First-principles data

formula; symmetry; functional; lattice constant a [Å]; lattice constant b [Å]; lattice constant c [Å]
orthorhombic Mg2SnSiN4; P222_1; HSE06; 4.717; 8.810; 4.670